RuRe2O6 (ruthenium rhenium oxide) [P4_2/mnm, no. 136], double counting: following, bands: pbesol, kelvin: 600 | PBEsol+DMFT at 600 K, paramagnetic | DMFT-calculated electronic gap of the paramagnet 0.0 eV | mass enhancement m*/m from DFT+DMFT 1.08 | DMFT Sommerfeld coefficient Cel/T per formula unit 12.6 mJ/(mol K²) | largest persistent on-site moment along one axis in the paramagnetic DMFT solution 0.14 Bohr magnetons | maximum DMFT instantaneous local moment √⟨m_z²⟩ 1.30 Bohr magnetons
Pd8Pb [I4/mmm], double counting: fixed, bands: pbesol, kelvin: 600 | PBEsol+DMFT at 600 K with a fixed double counting, paramagnetic | DMFT-calculated electronic gap of the paramagnet 0.0 eV | mass enhancement m*/m from DFT+DMFT 1.10 | DMFT Sommerfeld coefficient Cel/T per formula unit 21.2 mJ/(mol K²) | largest persistent on-site moment along one axis in the paramagnetic DMFT solution 0.10 Bohr magnetons | maximum DMFT instantaneous local moment √⟨m_z²⟩ 0.69 Bohr magnetons
Mn3AlC2 [P63/mmc], double counting: fixed, bands: r2scan, kelvin: 600 | r2SCAN+DMFT at 600 K with a fixed double counting, paramagnetic | DMFT-calculated electronic gap of the paramagnet 0.0 eV | largest persistent on-site moment along one axis in the paramagnetic DMFT solution 1.69 Bohr magnetons | maximum DMFT instantaneous local moment √⟨m_z²⟩ 2.44 Bohr magnetons
V7Mn5C4 (vanadium manganese carbide) [P4/mmm, no. 123], double counting: fixed, bands: pbesol, kelvin: 600 | PBEsol+DMFT at 600 K with a fixed double counting, paramagnetic | DMFT-calculated electronic gap of the paramagnet 0.0 eV | mass enhancement m*/m from DFT+DMFT 1.70 | DMFT Sommerfeld coefficient Cel/T per formula unit 76.7 mJ/(mol K²) | largest persistent on-site moment along one axis in the paramagnetic DMFT solution 0.92 Bohr magnetons | maximum DMFT instantaneous local moment √⟨m_z²⟩ 2.21 Bohr magnetons
FeRh3Al4 intermetallic [Im-3m, no. 229], double counting: fixed, bands: r2scan, kelvin: 600 | r2SCAN+DMFT at 600 K with a fixed double counting, paramagnetic | DMFT-calculated electronic gap of the paramagnet 0.0 eV | mass enhancement m*/m from DFT+DMFT 1.18 | DMFT Sommerfeld coefficient Cel/T per formula unit 5.3 mJ/(mol K²) | largest persistent on-site moment along one axis in the paramagnetic DMFT solution 0.07 Bohr magnetons | maximum DMFT instantaneous local moment √⟨m_z²⟩ 1.57 Bohr magnetons
V5Al2C3 (vanadium aluminum carbide) [R-3m, no. 166] | r2SCAN+DMFT at 600 K with a fixed double counting, paramagnetic | DMFT-calculated electronic gap of the paramagnet 0.0 eV | mass enhancement m*/m from DFT+DMFT 1.19 | DMFT Sommerfeld coefficient Cel/T per formula unit 14.1 mJ/(mol K²) | maximum DMFT instantaneous local moment √⟨m_z²⟩ 1.77 Bohr magnetons | largest persistent on-site moment along one axis in the paramagnetic DMFT solution 0.12 Bohr magnetons
YFeSi2 (yttrium iron silicide) [Cmcm, no. 63], double counting: fixed, bands: r2scan, kelvin: 600 | r2SCAN+DMFT at 600 K with a fixed double counting, paramagnetic | DMFT-calculated electronic gap of the paramagnet 0.0 eV | mass enhancement m*/m from DFT+DMFT 1.27 | DMFT Sommerfeld coefficient Cel/T per formula unit 6.5 mJ/(mol K²) | largest persistent on-site moment along one axis in the paramagnetic DMFT solution 0.26 Bohr magnetons | maximum DMFT instantaneous local moment √⟨m_z²⟩ 1.63 Bohr magnetons
Co4Ni [P63/mmc] | PBEsol+DMFT at 600 K with a fixed double counting, paramagnetic | DMFT-calculated electronic gap of the paramagnet 0.0 eV | mass enhancement m*/m from DFT+DMFT 2.24 | DMFT Sommerfeld coefficient Cel/T per formula unit 100.0 mJ/(mol K²) | maximum DMFT instantaneous local moment √⟨m_z²⟩ 1.64 Bohr magnetons | largest persistent on-site moment along one axis in the paramagnetic DMFT solution 0.88 Bohr magnetons
V2Pd2Pt intermetallic [Immm, no. 71] | PBEsol+DMFT at 600 K with a fixed double counting, paramagnetic | DMFT-calculated electronic gap of the paramagnet 0.0 eV | mass enhancement m*/m from DFT+DMFT 1.54 | DMFT Sommerfeld coefficient Cel/T per formula unit 20.3 mJ/(mol K²) | maximum DMFT instantaneous local moment √⟨m_z²⟩ 2.07 Bohr magnetons | largest persistent on-site moment along one axis in the paramagnetic DMFT solution 0.68 Bohr magnetons
TiV2Co9 intermetallic [P-3m1, no. 164], double counting: fixed, bands: r2scan, kelvin: 600 | r2SCAN+DMFT at 600 K with a fixed double counting, paramagnetic | DMFT-calculated electronic gap of the paramagnet 0.0 eV | mass enhancement m*/m from DFT+DMFT 1.42 | largest persistent on-site moment along one axis in the paramagnetic DMFT solution 0.17 Bohr magnetons | maximum DMFT instantaneous local moment √⟨m_z²⟩ 1.82 Bohr magnetons
VMnC (vanadium manganese carbide) [Pmn2_1, no. 31], double counting: fixed, bands: pbesol, kelvin: 600 | PBEsol+DMFT at 600 K with a fixed double counting, paramagnetic | DMFT-calculated electronic gap of the paramagnet 0.0 eV | mass enhancement m*/m from DFT+DMFT 1.70 | DMFT Sommerfeld coefficient Cel/T per formula unit 13.7 mJ/(mol K²) | largest persistent on-site moment along one axis in the paramagnetic DMFT solution 0.86 Bohr magnetons | maximum DMFT instantaneous local moment √⟨m_z²⟩ 2.20 Bohr magnetons
V5Te4 (vanadium telluride) [C2/m, no. 12], double counting: fixed, bands: r2scan, kelvin: 600 | r2SCAN+DMFT at 600 K with a fixed double counting, paramagnetic | DMFT-calculated electronic gap of the paramagnet 0.0 eV | largest persistent on-site moment along one axis in the paramagnetic DMFT solution 1.34 Bohr magnetons | maximum DMFT instantaneous local moment √⟨m_z²⟩ 2.24 Bohr magnetons
In2CuNiCo2Sc2 [P-4m2, no. 115], double counting: fixed, bands: r2scan, kelvin: 600 | r2SCAN+DMFT at 600 K with a fixed double counting, paramagnetic | DMFT-calculated electronic gap of the paramagnet 0.0 eV | largest persistent on-site moment along one axis in the paramagnetic DMFT solution 0.54 Bohr magnetons | maximum DMFT instantaneous local moment √⟨m_z²⟩ 1.48 Bohr magnetons
LaPdSn [P-62m] | PBEsol+DMFT at 600 K with a fixed double counting, paramagnetic | DMFT-calculated electronic gap of the paramagnet 0.0 eV | mass enhancement m*/m from DFT+DMFT 1.01 | DMFT Sommerfeld coefficient Cel/T per formula unit 2.2 mJ/(mol K²) | maximum DMFT instantaneous local moment √⟨m_z²⟩ 0.74 Bohr magnetons | largest persistent on-site moment along one axis in the paramagnetic DMFT solution 0.01 Bohr magnetons
Hf2V2C3 (hafnium vanadium carbide) [C2/m, no. 12] | PBEsol+DMFT at 600 K with a fixed double counting, paramagnetic | DMFT-calculated electronic gap of the paramagnet 0.0 eV | mass enhancement m*/m from DFT+DMFT 1.16 | DMFT Sommerfeld coefficient Cel/T per formula unit 8.2 mJ/(mol K²) | maximum DMFT instantaneous local moment √⟨m_z²⟩ 1.74 Bohr magnetons | largest persistent on-site moment along one axis in the paramagnetic DMFT solution 0.14 Bohr magnetons
Sc8Ti10N21 (scandium titanium nitride) [C2/m, no. 12], double counting: fixed, bands: r2scan, kelvin: 600 | r2SCAN+DMFT at 600 K with a fixed double counting, paramagnetic | DMFT-calculated electronic gap of the paramagnet 0.0 eV | mass enhancement m*/m from DFT+DMFT 1.09 | DMFT Sommerfeld coefficient Cel/T per formula unit 12.0 mJ/(mol K²) | largest persistent on-site moment along one axis in the paramagnetic DMFT solution 0.07 Bohr magnetons | maximum DMFT instantaneous local moment √⟨m_z²⟩ 1.34 Bohr magnetons
HfTi2C3 (hafnium titanium carbide) [Immm, no. 71] | PBEsol+DMFT at 600 K with a fixed double counting, paramagnetic | DMFT-calculated electronic gap of the paramagnet 0.0 eV | mass enhancement m*/m from DFT+DMFT 1.03 | DMFT Sommerfeld coefficient Cel/T per formula unit 2.2 mJ/(mol K²) | maximum DMFT instantaneous local moment √⟨m_z²⟩ 1.48 Bohr magnetons | largest persistent on-site moment along one axis in the paramagnetic DMFT solution 0.03 Bohr magnetons
CoAl2Si2 (cobalt aluminum silicide) [C2/m, no. 12] | PBEsol+DMFT at 600 K with a fixed double counting, paramagnetic | DMFT-calculated electronic gap of the paramagnet 0.0 eV | mass enhancement m*/m from DFT+DMFT 1.09 | DMFT Sommerfeld coefficient Cel/T per formula unit 3.7 mJ/(mol K²) | maximum DMFT instantaneous local moment √⟨m_z²⟩ 1.30 Bohr magnetons | largest persistent on-site moment along one axis in the paramagnetic DMFT solution 0.06 Bohr magnetons
D019 Co3Ti, double counting: fixed, bands: r2scan, kelvin: 600 | r2SCAN+DMFT at 600 K with a fixed double counting, paramagnetic | DMFT-calculated electronic gap of the paramagnet 0.0 eV | mass enhancement m*/m from DFT+DMFT 1.39 | DMFT Sommerfeld coefficient Cel/T per formula unit 17.4 mJ/(mol K²) | largest persistent on-site moment along one axis in the paramagnetic DMFT solution 0.25 Bohr magnetons | maximum DMFT instantaneous local moment √⟨m_z²⟩ 1.59 Bohr magnetons
ScNi3H (scandium nickel hydride) [P6_3/mmc, no. 194] | r2SCAN+DMFT at 600 K with a fixed double counting, paramagnetic | DMFT-calculated electronic gap of the paramagnet 0.0 eV | maximum DMFT instantaneous local moment √⟨m_z²⟩ 0.96 Bohr magnetons | largest persistent on-site moment along one axis in the paramagnetic DMFT solution 0.03 Bohr magnetons
NiTi2N3 [C2/m], double counting: fixed, bands: pbesol, kelvin: 600 | PBEsol+DMFT at 600 K with a fixed double counting, paramagnetic | DMFT-calculated electronic gap of the paramagnet 0.0 eV | mass enhancement m*/m from DFT+DMFT 4.94 | DMFT Sommerfeld coefficient Cel/T per formula unit 61.7 mJ/(mol K²) | largest persistent on-site moment along one axis in the paramagnetic DMFT solution 0.79 Bohr magnetons | maximum DMFT instantaneous local moment √⟨m_z²⟩ 1.35 Bohr magnetons
Fe4C (iron carbide) [P6_122, no. 178], double counting: fixed, kelvin: 600 | r2SCAN+DMFT at 600 K with a fixed double counting, paramagnetic | DMFT-calculated electronic gap of the paramagnet 0.0 eV
tau-manganese aluminum [P4/mmm, no. 123] | PBEsol+DMFT at 600 K with a fixed double counting, paramagnetic | DMFT-calculated electronic gap of the paramagnet 0.0 eV | maximum DMFT instantaneous local moment √⟨m_z²⟩ 2.99 Bohr magnetons | largest persistent on-site moment along one axis in the paramagnetic DMFT solution 2.60 Bohr magnetons
titanium sesquioxide [Immm, no. 71], double counting: following, bands: pbesol, kelvin: 600 | PBEsol+DMFT at 600 K, paramagnetic | DMFT-calculated electronic gap of the paramagnet 0.0 eV | mass enhancement m*/m from DFT+DMFT 1.59 | DMFT Sommerfeld coefficient Cel/T per formula unit 16.6 mJ/(mol K²) | largest persistent on-site moment along one axis in the paramagnetic DMFT solution 0.28 Bohr magnetons | maximum DMFT instantaneous local moment √⟨m_z²⟩ 1.33 Bohr magnetons; vs measured: Ti2O3 (corundum, R-3c): band gap = 0.2 eV (approximate, semiconducting phase below 390 K)